We ran r2SCAN with hybrid band edges on a film of amorphous B0.7Hf0.3O1.65 on 4H-SiC (remark: a learned potential made the glass; this method failed a lab check: barrier for electrons) and found that its electron tunneling barrier is 2.555 eV.
We ran r2SCAN+rVV10 with HSE06 band edges on the CuSe2(101) (Pnnm)/TiO2(110) (P4_2/mnm) contact (remark: this method failed a lab check: a barrier's change between two metals on one substrate) and found that its electron Schottky barrier is 0.70 eV and its hole Schottky barrier is 2.67 eV.
We ran r2SCAN with HSE06 band edges on the CoGa3/Si(100) metal-semiconductor junction (remark: this method failed its lab check) and found that its electron Schottky barrier is 0.46 eV and its hole Schottky barrier is 0.66 eV.
In experiments on Cu on ZnSe, the Schottky barrier for electrons is 1.1 eV (298 K, vacuum-cleaved surface, photoresponse). We ran r2SCAN with HSE06 band edges on the Cu/ZnSe(001) metal-semiconductor junction (remark: this method failed a lab check: a barrier's change between two contacts on one III–V crystal; this method failed a lab check: a barrier's change between two nitrides or other such compounds on Si or Ge) and found that its electron Schottky barrier is 0.94 eV and its hole Schottky barrier is 1.35 eV.